Computed values

With HISS + one-dimensional multiphonon theory with HSE06 coupling, we obtain for the S_{Si}–Ga_{Si} complex in Si (net magnetization 0 μB (q = +1), 1 μB (q = 0)) (remark: from an extrapolated curve; other routes probably dominate; such values missed their lab check badly, and real capture can be far faster) a direct multiphonon capture cross-section at 300 K (electron capture at charge +1) of 9e-15 cm². Calculations on the V_{N}–Al_{Si} complex in β-Si3N4 (N site with Si coordination number 3 and average bond distance 1.73 Å, supercell moment 0 μB for charge 0, 1 μB for charge -1) with HSE06 + one-dimensional multiphonon theory (remark: from an extrapolated curve; such values missed their lab check badly, and real capture can be far faster) yield a direct multiphonon capture cross-section at 300 K (electron capture at charge 0) of 3.8e-18 cm², a direct multiphonon capture cross-section at 150 K (electron capture at charge 0) of 1.8e-18 cm², a direct multiphonon capture cross-section at 450 K (electron capture at charge 0) of 8.3e-18 cm², a direct multiphonon capture coefficient at 300 K (electron capture at charge 0) of 5.3e-11 cm³/s and an activation energy of the capture cross-section near 300 K (electron capture at charge 0) of 0.04 eV.